DFT results

clean (110) surface of molybdenum, reaction Mo(CO)6 → Mo(CO)5* + CO* at a full inhibitor layer of 3-hexyne (bound by hexyne → C6H9* + ½ H2; 3.3 per nm²), 1.54 nm² periodic slab model by r2SCAN+rVV10 (remark: an unconfirmed saddle) → Bader charge of the reacting C atom at the transition state -0.05 e
bare c-TaN(100) (distorted), reaction Hf(NMe2)4 → C8H23HfN4* + H* (by C-H scission, on the surface's metal atoms; Hf(NMe2)4 = tetrakis(dimethylamido)hafnium) at a full inhibitor layer of ethanol (bound by EtOH → C2H5O* + ½ H2; 7.8 per nm²), less one molecule per cell,, 1.54 nm² periodic slab model by r2SCAN+rVV10 (remark: the ideal slab's distortion is peculiar to this cell) → Bader charge of the reacting C atom at the transition state 0.60 e, Bader charge of the reacting H atom at the transition state -0.38 e
bare Co(0001), reaction Ru(acac)3 → C15H20O6Ru* + H* (by C-H scission; Ru(acac)3 = tris(acetylacetonato)ruthenium), 1.47 nm² cell by r2SCAN+rVV10 → Bader charge of the reacting C atom at the transition state -0.45 e, Bader charge of the reacting H atom at the transition state -0.11 e
clean (110) surface of tungsten, reaction ZrCp(NMe2)3 → C11H22N3Zr* + H* (by C-H scission; ZrCp(NMe2)3 = (cyclopentadienyl)tris(dimethylamido)zirconium) at a full inhibitor layer of aniline (bound by aniline → C6H6N* + ½ H2; 2.7 per nm²), less one molecule per cell,, 1.48 nm² periodic slab model by r2SCAN+rVV10 → Bader charge of the reacting C atom at the transition state -0.56 e, Bader charge of the reacting H atom at the transition state -0.19 e
clean (111) surface of copper, reaction C12H28NSi* + H2O → SiMe2(nOct)(NMe2) + OH* at a full inhibitor layer of (dimethylamino)dimethyl(octyl)silane (bound by SiMe2(nOct)(NMe2) → SiC12H28N* + ½ H2; 1.3 per nm²), 1.48 nm² periodic slab model by r2SCAN+rVV10 (remark: crowded by its periodic images) → Bader charge of the reacting C atom at the transition state -1.17 e, Bader charge of the reacting N atom at the transition state -1.42 e, Bader charge of the reacting O atom at the transition state -1.17 e, Bader charge of the reacting H atom at the transition state 0.46 e
bare Ru(0001), reaction CoCp2 → C10H9Co* + H* (by C-H scission; CoCp2 = bis(cyclopentadienyl)cobalt) at a full inhibitor layer of acetylacetone (enol) (bound by Hacac → C5H7O2* + ½ H2; 2.5 per nm²), 1.57 nm² cell by r2SCAN+rVV10 (remark: an unconfirmed saddle; the inhibitors move aside, over an unknown barrier) → Bader charge of the reacting C atom at the transition state -0.29 e, Bader charge of the reacting H atom at the transition state -0.02 e
amorphous MoO$_3$ with 4.1 OH/nm² (model of the native oxide on Mo), reaction Ru(EtCp)2 → C14H17Ru* + H* (by C-H scission; Ru(EtCp)2 = bis(ethylcyclopentadienyl)ruthenium) at a full inhibitor layer of acetic acid (bound by AcOH + OH* → C2H3O2* + H2O; 4.1 per nm²), 1.46 nm² periodic slab model by r2SCAN+rVV10 (remark: one patch of a glass that a learned potential made; other bonds change too; the reference layer relaxed to a lower form) → Bader charge of the reacting C atom at the transition state 0.64 e, Bader charge of the reacting H atom at the transition state 0.26 e
α-cristobalite SiO$_2$(101) surface with 4.9 OCH$_3$ groups per nm², reaction C-H* + RuO4 → C-(RuO4·H)*, 1.63 nm² periodic slab model by r2SCAN+rVV10 → Bader charge of the reacting C atom at the transition state 0.56 e, Bader charge of the reacting H atom at the transition state 0.38 e